DFT results

Calculations on the reaction Mn(EtCp)2 → C14H17Mn* + H* (by C-H scission; Mn(EtCp)2 = bis(ethylcyclopentadienyl)manganese) on bare (0001) face of ruthenium (1.01 nm² cell) with RPBE//r²SCAN+rVV10 (remark: not checked against measurements; other bonds change too; the gas's spin state is unsure) yield a reaction energy with the products still adsorbed and the surface annealed, referenced to the separated reactants of -1.25 eV.

Calculations on the reaction HfCp(NMe2)3 → Hf(C5H5)(NMe2)2* + NMe2* (HfCp(NMe2)3 = (cyclopentadienyl)tris(dimethylamido)hafnium) on hydroxylated ($\bar{1}$11) surface of monoclinic HfO$_{2}$ with terminal and bridging OH coverages of 2.3 and 2.3 nm⁻², respectively (1.31 nm² cell) with ωB97M-V//r²SCAN+rVV10 (remark: not checked against measurements) yield a reaction energy with the products still adsorbed and the surface annealed, referenced to the separated reactants of -2.46 eV.

With optB88-vdW//r²SCAN+rVV10, we obtain for the reaction MoO2Cl2 → MoO2Cl* + Cl* at a full inhibitor layer of 1-octanethiol (bound by OctSH → C8H17S* + ½ H2; 5.6 per nm²) on clean (100) surface of TiN (1.78 nm² cell) (remark: not checked against measurements; other bonds change too) a ΔE$_{r}$ for forming the adsorbed products from the non-interacting reactants of -0.85 eV.

With rev-vdW-DF2//r²SCAN+rVV10, we obtain for the reaction [C4H9S]* + Hf(NMe2)4 → NMe2* + [C4H9S]Hf(NMe2)3 (Hf(NMe2)4 = tetrakis(dimethylamido)hafnium) at a full inhibitor layer of butanethiol (bound by BuSH → C4H9S* + ½ H2; 5.0 per nm²), less one molecule per cell, on (2×1)-O/Mo(110) with 1/2 ML of O at 3-fold sites (1.82 nm² cell) (remark: not checked against measurements; the reference layer relaxed to a lower form) a ΔE$_{r}$ for forming the adsorbed products from the non-interacting reactants of 1.13 eV.

Calculations on the reaction MoO2Cl2 → MoO2Cl* + Cl* at a full inhibitor layer of aniline (bound by aniline → C6H6N* + ½ H2; 3.7 per nm²) on bare Cu(110) (1.08 nm² cell) with rev-vdW-DF2//r²SCAN+rVV10 (remark: not checked against measurements; includes a rearrangement of the surface; the inhibitors move aside, over an unknown barrier) yield a ΔE$_{r}$ for forming the adsorbed products from the non-interacting reactants of -1.61 eV.

Calculations on the reaction HfCpCl3 → Hf(C5H5)Cl2* + Cl* (HfCpCl3 = trichloro(cyclopentadienyl)hafnium) on disordered RuO2 layer on Ru(0001), with 3.8 OH per nm² (a model of ruthenium's native oxide) (1.57 nm² cell) with r²SCAN+rVV10 (remark: not checked against measurements; one patch of a glass that a learned potential made) yield a reaction energy with the products still adsorbed and the surface annealed, referenced to the separated reactants of -2.42 eV.

With optB88-vdW//r²SCAN+rVV10, we obtain for the reaction O-[C3H9Si]* + Ta(NtBu)(NMe2)3 → O-Ta(NtBu)(NMe2)2* + [C3H9Si]NMe2 (Ta(NtBu)(NMe2)3 = (tert-butylimido)tris(dimethylamido)tantalum) at a full inhibitor layer of (dimethylamino)trimethylsilane (bound by SiMe3(NMe2) + H* → SiC3H9* + C2H7N; 2.8 per nm²), less one molecule per cell, on amorphous SiO$_{2}$ surface with an OH density of 4.1 nm⁻² (1.45 nm² cell) (remark: not checked against measurements; one patch of a glass that a learned potential made; the slab has a lower form) a ΔE$_{r}$ for forming the adsorbed products from the non-interacting reactants of 0.49 eV and a reaction energy between isolated reactants and isolated products of 0.14 eV.

Calculations on the reaction Si-H* + Hf(NMe2)4 → Si-NMe2* + HfH(NMe2)3 (Hf(NMe2)4 = tetrakis(dimethylamido)hafnium) on β-Si3N4(0001) with 6.0 Si-H and 6.0 NH per nm² (1.50 nm² cell) with optB88-vdW//r²SCAN+rVV10 (remark: not checked against measurements) yield a ΔE$_{r}$ for forming the adsorbed products from the non-interacting reactants of -0.12 eV, a reaction energy between isolated reactants and isolated products of 0.32 eV and a by-product desorption energy of 0.44 eV.

With rev-vdW-DF2//r²SCAN+rVV10, we obtain for the reaction Mo(PhEt)* + H2 → Mo(H2)* + PhEt (with the co-reactant's H-H bond parted) on AlN(0001), with NH2 on three in four of the top Al atoms and NH3 on the rest, carrying the product of Mo(PhEt)2 → Mo(PhEt)* + PhEt (1.00 nm² cell) (remark: not checked against measurements; its electronic state is in doubt; the polar slab has an unscreened field; the precursor's own reaction is doubtful) a reaction energy between isolated reactants and isolated products of 2.19 eV.

With rev-vdW-DF2//r²SCAN+rVV10, we obtain for the reaction Si-H* + Ge2H6 → Si-GeH2(GeH3)* + H2 on Si(110) surface with each topmost Si atom capped by one hydrogen atom (1.25 nm² cell) (remark: not checked against measurements) a ΔE$_{r}$ for forming the adsorbed products from the non-interacting reactants of -0.38 eV, a reaction energy between isolated reactants and isolated products of -0.33 eV and a by-product desorption energy of 0.05 eV.

Calculations on the reaction Ru(EtCp)* + H2 → RuH* + EtCpH on amorphous MoO3 with 4.1 OH per nm² (a model of molybdenum's native oxide), carrying the product of O-H* + Ru(EtCp)(NC4H4) → O-Ru(EtCp)* + pyrrole (1.46 nm² cell) with HSE06-D3(BJ)//r²SCAN+rVV10 (remark: not checked against measurements; its electronic state is in doubt; one patch of a glass that a learned potential made; the precursor's own reaction is doubtful) yield a reaction energy between isolated reactants and isolated products of 2.68 eV.

Calculations on the reaction Hf(NMe2)4 → Hf(NMe2)3* + NMe2* (Hf(NMe2)4 = tetrakis(dimethylamido)hafnium) at a full inhibitor layer of aniline (bound by aniline → C6H6N* + H*; 3.6 per nm²), less one molecule per cell, on pristine Si–Co–Si trilayer-terminated CoSi$_{2}$(111) (1.10 nm² cell) with rev-vdW-DF2//r²SCAN+rVV10 (remark: not checked against measurements) yield a ΔE$_{r}$ for forming the adsorbed products from the non-interacting reactants of 1.55 eV.

Calculations on the reaction MoOCl3* + H2 → MoHOCl2* + HCl on O-MoOCl$_{3}$*-bearing amorphous TiO$_{2}$ surface with 4.1 OH per nm², made by O-H* + MoOCl$_{4}$ → O-MoOCl$_{3}$* + HCl (1.46 nm² cell) with ωB97M-V//r²SCAN+rVV10 (remark: not checked against measurements; one patch of a glass that a learned potential made) yield a ΔE$_{r}$ for forming the adsorbed products from the non-interacting reactants of 0.43 eV, a reaction energy between isolated reactants and isolated products of 0.81 eV and a by-product desorption energy of 0.37 eV.

With ωB97M-V//r²SCAN+rVV10, we obtain for the reaction O-H* + HfCl4 → O-HfCl3* + HCl at a full inhibitor layer of trimethoxy(propyl)silane (bound by Si(nPr)(OMe)3 + H* → SiC5H13O2* + CH4O; 2.0 per nm²) on amorphous WO$_{3}$ slab with a surface OH density of 4.1 per nm², modeling the native oxide on tungsten (1.46 nm² cell) (remark: not checked against measurements; one patch of a glass that a learned potential made) a ΔE$_{r}$ for forming the adsorbed products from the non-interacting reactants of -0.80 eV and a reaction energy between isolated reactants and isolated products of -0.54 eV.

With r²SCAN+rVV10, we obtain for the reaction Ru(cymene)(chd·H)* + H2 → RuH(cymene)(chd·H)* + H* (with that H on an atom that held the fragment) on hydroxylated monoclinic ZrO2(-111), with 4.5 bridging OH per nm², carrying the product of O-H* + Ru(cymene)(chd) → O-Ru(cymene)(chd·H)* (1.33 nm² cell) (remark: not checked against measurements) a ΔE$_{r}$ for forming the adsorbed products from the non-interacting reactants of -0.09 eV.

Calculations on the reaction O-H* + MoCl5 → O-MoCl4* + HCl at a full inhibitor layer of butanethiol (bound by BuSH + OH* → C4H9S* + H2O; 5.8 per nm²), less one molecule per cell, on OH-terminated hexagonal La$_{2}$O$_{3}$(0001) at a coverage of 10.0 OH nm⁻² (1.20 nm² cell) with r²SCAN+rVV10 (remark: not checked against measurements; the slab has a lower form; the surface has many forms, and lower ones may exist) yield a reaction energy between isolated reactants and isolated products of -0.43 eV.